Computed values

LaCo2B2 (I4/mmm), on the lattice of LaTi2B2
functional: OFR2
computed band gap: 0.00 eV

YMnFeGe2 (I-4m2), -0.75% biaxial strain in the (001) plane
functional: r2SCAN meta-GGA
computed band gap: 0.00 eV

Ba3Sr3Ir3Al2Ga (Cm), -0.8% uniaxial strain along [010]
functional: DFT-LDA
computed band gap: 0.00 eV

B3 In1 N1 P3 (Pm)
functional: HSEsol
computed band gap: 0.00 eV

As1 In4 P1 Sb2 (Aem2), at 1.5 GPa
functional: r²SCANh
computed band gap: 0.64 eV

InMoIr2 (P4/mmm)
functional: DFT (PBEsol)
computed band gap: 0.00 eV

Ca2NiN2 (C2/m)
functional: DFT (PBEsol)
computed band gap: 0.00 eV

Ga1 In1 Mg1 O6 Zn2 (Pm), +0.5% biaxial strain in the (001) plane
functional: PBE0@PBE
computed band gap: 3.44 eV

h-WO$_{3}$ (P6/mmm)
functional: DFT-LDA
computed band gap: 0.55 eV
experiment: WO3 (hexagonal, P6/mmm): optical gap = 3.17 eV (nanostructure, hydrothermal nanosheet film grown with 20% ethanol, UV-Vis Tauc plot)

Nb2 Ru3 Sn2 (R3m), +0.75% shear strain between [1-100] and [11-20]
functional: LAK
computed band gap: 0.38 eV

CuF2 (Cmce), on the lattice of AuF2
functional: HSE06+D3(BJ)
computed band gap: 3.15 eV

C5 Fe1 O5 (C2/c)
functional: HSE06+D3
computed band gap: 4.90 eV

Mo2 W3 (Fmmm)
functional: DFT-LDA
computed band gap: 0.00 eV

Li3 O12 Rb1 Ta4 (Im$\bar{3}$)
functional: HSE06 hybrid DFT
computed band gap: 3.86 eV

Co3 Ge3 Ni1 Si1 (R3), -0.8% biaxial strain in the (10-10) plane
functional: HSE12s
computed band gap: 0.00 eV

Al1 O8 Tl1 W2 (P$\bar{3}$m1)
functional: HSE06 hybrid DFT
computed band gap: 6.29 eV